Simulation summary

crystal	case	theory	remark	result
Al(N(CH3)2)2(Me-amd) on Al/Ni-terminated NiAl(110)	Me-amd: N,N'-dimethylacetamidinate	optB88-vdW//rev-vdW-DF2	the same calculation in rev-vdW-DF2 missed its lab check on binding energies	adsorption free energy in the harmonic approximation at 300 °C and 10 Pa -0.11 eV; adsorption free energy in the harmonic approximation at 400 °C and 10 Pa 0.28 eV
Al(Me-amd)I2 adsorbed on Al/Cu-terminated θ-CuAl2(101)	Me-amd: N,N'-dimethylacetamidinate	r2SCAN+rVV10//rev-vdW-DF2	the same calculation in rev-vdW-DF2 missed its lab check on binding energies	adsorption free energy in the harmonic approximation at 200 °C and 10 Pa -0.36 eV; adsorption free energy in the harmonic approximation at 300 °C and 10 Pa -0.04 eV; adsorption free energy in the harmonic approximation at 400 °C and 10 Pa 0.28 eV
PF3 adsorbed on Rh(100)	-	r2SCAN+rVV10//rev-vdW-DF2	the same calculation in rev-vdW-DF2 missed its lab check on binding energies	adsorption free energy in the harmonic approximation at 200 °C and 10 Pa -1.04 eV; adsorption free energy in the harmonic approximation at 300 °C and 10 Pa -0.80 eV; adsorption free energy in the harmonic approximation at 400 °C and 10 Pa -0.55 eV
Al(MeCp)I2 adsorbed on Al-terminated D023-ZrAl3(110)	-	RPBE//rev-vdW-DF2	the same calculation in rev-vdW-DF2 missed its lab check on binding energies; some starts fell apart, so it may be short-lived	adsorption free energy in the harmonic approximation at 200 °C and 10 Pa 0.41 eV; adsorption free energy in the harmonic approximation at 300 °C and 10 Pa 0.70 eV; adsorption free energy in the harmonic approximation at 400 °C and 10 Pa 0.98 eV
CH2CHNCH2 on Al-terminated Ni2Al3(10-11)	-	RPBE//rev-vdW-DF2	the same calculation in rev-vdW-DF2 missed its lab check on binding energies	adsorption free energy in the harmonic approximation at 200 °C and 10 Pa -0.87 eV; adsorption free energy in the harmonic approximation at 300 °C and 10 Pa -0.58 eV; adsorption free energy in the harmonic approximation at 400 °C and 10 Pa -0.28 eV
SiI3CH3* on Si/Ti-terminated Ti5Si3(0001)	-	rev-vdW-DF2	this method missed its lab check on binding energies; the program warned about an electronic state; some starts fell apart, so it may be short-lived	adsorption free energy in the harmonic approximation at 200 °C and 10 Pa -0.45 eV; adsorption free energy in the harmonic approximation at 300 °C and 10 Pa -0.18 eV; adsorption free energy in the harmonic approximation at 400 °C and 10 Pa 0.09 eV
AlH(CH3)I adsorbed on Al/Cu-terminated η2-CuAl(001) (axes b < c < a)	-	RPBE//rev-vdW-DF2	the same calculation in rev-vdW-DF2 missed its lab check on binding energies	adsorption free energy in the harmonic approximation at 200 °C and 10 Pa -0.06 eV; adsorption free energy in the harmonic approximation at 300 °C and 10 Pa 0.22 eV; adsorption free energy in the harmonic approximation at 400 °C and 10 Pa 0.49 eV
SiF3N(CH3)2* on Co/Si-terminated CoSi2(110)	-	r2SCAN+rVV10//rev-vdW-DF2	the same calculation in rev-vdW-DF2 missed its lab check on binding energies	adsorption free energy in the harmonic approximation at 200 °C and 10 Pa 0.64 eV; adsorption free energy in the harmonic approximation at 300 °C and 10 Pa 0.91 eV; adsorption free energy in the harmonic approximation at 400 °C and 10 Pa 1.19 eV